DFT results

Pb5Se3Te2 in C2/m, -0.8% biaxial strain in the (0001) plane by PBEsol => E_strained − E_unstrained 0.821 meV per atom, average of the two in-plane principal stresses (tension taken as positive) -0.544 GPa
TiGePTe2, sheet, +1% biaxial strain in its plane by PET-OMat-S (machine-learned potential) => E_strained − E_unstrained 1.251 meV per atom, mean in-plane 2D stress (positive = tensile) 0.829 N/m